Crystal  Case  Method  Remark  ¹⁷O quadrupolar coupling constant C_Q [MHz]
non-crystalline In–Ga–Zn oxide with [In]:[Ga]:[Zn] = 4:1:1  O atom (bonded to 1 In and 2 Zn at 1.88 to 2.07 Å), defect-free, quenched sample 7  HSE06 on r²SCAN geometries  such values missed their lab check; a learned potential made the glass  5.53
amorphous In-Ga oxide (In:Ga = 1:2)  O atom (bonded to 3 Ga; 3.56 Å from the defect) at interstitial H (charge -1; as H on metal; nearest metals In at 1.9 Å, In at 2.0 Å, Ga at 3.2 Å, Ga at 3.2 Å and In at 3.5 Å)  HSE06 on r²SCAN geometries  such values missed their lab check; a learned potential made the glass; usually not the lowest form at this charge; includes a lasting rearrangement of the glass  5.18